[LAK on r²SCAN geometries] amorphous multicomponent oxide with In, Ga and Zn cations in a mole ratio of 5:1:3, O atom (bonded to 2 In and 2 Zn at 1.95 to 2.20 Å), melt-quench model no. 4, without defects (remark: such values missed their lab check; a learned potential made the glass): ¹⁷O QCC (C_Q) = -1.72 MHz
[DD-PBE0] chlorine incorporated in place of oxygen in the amorphous InGaZnO4 network, O site, bond lengths before defect formation: 1.82 Å to Ga, 2.01 Å to Zn, 2.11 Å to In, ε_F at CBM, vs. ½Cl2 and ½O2 (remark: a learned potential made the glass; not checked against measurements; one site in one model): E_form, charge state +1 = 2.27 eV
[harmonic transition-state theory on optB88-vdW//rev-vdW-DF2] reaction Al(acac)(CH3)* → Al(acac)* + CH3* on Rh(211), acac: acetylacetonate (remark: the same calculation in rev-vdW-DF2 missed its lab check on barriers): log₁₀ of the forward rate constant k_f (s⁻¹) at 200 °C = 12.3, log₁₀ of the forward rate constant k_f (s⁻¹) at 300 °C = 12.5, log₁₀ of the forward rate constant k_f (s⁻¹) at 400 °C = 12.6, base-10 logarithm of the per-site reverse rate constant in s⁻¹ at 300 °C and unit coverages = 8.3
[DFT-r2SCAN] amorphous In-Ga-Zn oxide (In:Ga:Zn = 2:2:1), Ga atom (with a share of the trapped electrons; neighbours O at 1.89, 1.90 and 1.90 Å; nearest metal In at 2.59 Å; 2.83 Å from the defect) at interstitial H (charge -1; as a hydroxyl; nearest metals Zn at 2.3 Å, Zn at 2.4 Å, Ga at 2.7 Å, Zn at 2.7 Å and Ga at 2.7 Å) (remark: a learned potential made the glass; the structure isn't a minimum in HSE06; metals trap two of the electrons, and in HSE06 such forms are almost never as stable as charge +1): excess s-electron population in the atomic sphere over that of the same atom in the absence of the defect = 0.10
[PBEsol on HSE06 geometries] zinc-blende InP [F-43m], vacancy of P, charge 0, spin 1/2, about D2d symmetry, nucleus: In with 4 P at 2.56 to 2.57 Å, 4.33 Å from the atom with the most spin, mean of 8 alike (remark: this charge is never the stable one; a mean over unlike nuclei or directions; the isotropic part lacks core polarization): A_iso(¹¹⁵In) = 70.6 MHz, axial hyperfine parameter b for indium-115 (with A∥ = a + 2b) = 3.79 MHz
[r²SCAN+rVV10//rev-vdW-DF2] reaction Br2* → 2 Br* on Al-terminated γ-TiAl(110) (remark: the same calculation in rev-vdW-DF2 missed its lab check; no saddle, as the path falls straight to the products; the slab's lower magnetic state isn't used; a reactant or product has no intact minimum): highest energy on the proposed pathway, relative to the vapor-phase reactant = -3.27 eV
[DD-RSH-CAM] hexagonal boron nitride, O_{N} defect: nearest-neighbor O-B distance (charge state 0) = 1.44 Å, off-center displacement of O (charge state 0) = 0.16 Å, nearest-neighbor O-B distance (charge state -1) = 1.41 Å, off-center displacement of O (charge state -1) = 0.33 Å
[scalar-relativistic ωB97M-V] isolated neutral P–Ba diatomic system, collision: head-on, energy: CM frame, electronic state: lowest found (remark: not checked against measurements): minimum approach distance at an energy of 1000 eV = 0.575 Å, minimum approach distance at an energy of 3000 eV = 0.387 Å
[scalar-relativistic r²SCAN] an isolated pair of neutral Be and Fe atoms, lowest electronic state found, relative to the separate atoms (remark: not checked against measurements): interatomic potential at 0.8 Å = 44.26 eV, interatomic potential at 0.9 Å = 25.86 eV, interatomic potential at 1 Å = 15.63 eV, interatomic potential at 1.1 Å = 9.805 eV, interatomic potential at 1.2 Å = 6.220 eV, interatomic potential at 1.3 Å = 3.622 eV
[PBEsol on rescaled r²SCAN geometries (VASP)] Al (aluminium) [Fm-3m], beryllium replacing aluminum at the intrinsic stacking fault on the (111) plane, relative to the bulk site (remark: not checked against measurements): E_site at d = 1.2 Å from the fault center (hexagonal layer) = 0.054 eV, site energy at 3.5 Å from the fault center (cubic stacking) = 0.025 eV, site energy at 5.8 Å from the fault center (cubic stacking) = -0.012 eV
[HSE06 ΔSCF on r²SCAN geometries] amorphous multicomponent oxide with In, Ga and Zn cations in a mole ratio of 3:1:1, Ga atom (with a share of the trapped electrons; neighbours O at 1.85, 1.86 and 1.90 Å; nearest metal Ga at 2.34 Å; 5.69 Å from the defect) at interstitial H (charge -1; as a hydroxyl; nearest metals Ga at 2.5 Å, In at 2.7 Å, In at 3.0 Å, In at 3.0 Å and In at 3.3 Å) (remark: not checked against measurements; a learned potential made the glass; it may ionize in a larger cell; metals trap two of the electrons, and in HSE06 such forms are almost never as stable as charge +1; includes a lasting rearrangement of the glass; without the cell's charged background, about 0.2 eV higher per unit of positive charge): Ga 2p XPS binding energy shift vs. the mean over Ga atoms in the defect-free film = -0.80 eV
[PBE0-D3(BJ)] gaseous In(tfac)3, tfac: trifluoroacetylacetonato: permanent electric dipole moment = 3.65 D, ε_HOMO = -7.50 eV, calculated E_gap (HOMO-LUMO) = 5.23 eV, vibrational zero-point energy = 708.4 kJ mol⁻¹, molar entropy under standard conditions of pressure, 298 K = 868 J/(mol K), strongest infrared absorption peak, harmonic wavenumber = 1679 1/cm